Formula	Symmetry	System	Theory	Remark	Surface energy σ [J/m2]
Sr2Si5N8(001)	Pmn2_1, no. 31	-	r²SCAN+rVV10	may be polar	2.52
cesium molybdenum fluoride (Cs3MoF6)	Fm-3m, no. 225	(111) surface plane	r²SCAN+U	may be polar	0.43
intermetallic ZrCu4Ag(111)	F-43m, no. 216	-	r2SCAN	-	1.76
hafnium copper silicide (Hf2CuSi2)	P4/mbm, no. 127	(210) surface plane	r2SCAN	-	1.90
intermetallic Fe2Ni(010)	Cmcm, no. 63	-	r2SCAN	-	2.35
dysprosium zinc sulfide (Dy2ZnS4)	Pnma, no. 62	(001) surface plane	r²SCAN+rVV10	-	0.89
Y6Se2S(10-3)	P2_1/c, no. 14	-	r2SCAN	-	0.92
LaNi2In2	C2/m	(100) surface, no spin	r2SCAN	-	1.01